DFT results

a free-standing (111) slab of polar orthorhombic (Pca21) HfO2 with 5 cation layers (polar axis [001], (1×2) surface cell of 90 Å² with 3 × (F⁻ adsorbed on the P+ surface, F substituted for O on the P− surface)) was studied in PBEsol on r2SCAN+rVV10 geometries (remark: not checked against measurements; includes the effect of the field from its faces' net charge), where its area-normalized excess energy ΔE/2A (average of both faces, relative to the crystal and free HF and H2O at 0 K) equals 0.686 J/m², its relative energy ΔE with the bulk m-phase (P21/c) and isolated HF and H2O at 0 K as reference states equals 252.4 meV per cation and its formation energy per surface charge pair from the bare film and HF, with H2O as byproduct (negative values are favorable) equals -2.751 eV.
a free-standing (001) slab of polar orthorhombic (Pca21) Hf0.5Zr0.5O2 with 4 cation layers (polar axis along c, alternating Hf/Zr layers, substitution of 2 F for one O, 2 per face per 26 Å² cell, face polarity labels taken from the as-cut slab) was studied in one-shot HSE06 on r2SCAN+rVV10 orbitals and geometries (remark: not checked against measurements; the film left that phase as it relaxed, and what it became depends on the search), where its area-normalized excess energy ΔE/2A (average of both faces, relative to the crystal and free HF and H2O at 0 K) equals -1.502 J/m² and its relative energy ΔE with the bulk m-phase (P21/c) and isolated HF and H2O at 0 K as reference states equals -553.2 meV per cation.
a free-standing (101) film of 4 cation layers cut from polar orthorhombic (Pca21) ZrO2 (polar axis c, bare) was studied in HSE06 on r2SCAN+rVV10 geometries (remark: not checked against measurements; includes the effect of the field from its faces' net charge), where its surface excess energy per unit area relative to the parent crystal, averaged over both sides equals 1.618 J/m² and its energy with respect to the bulk monoclinic (P21/c) phase equals 998.7 meV per cation.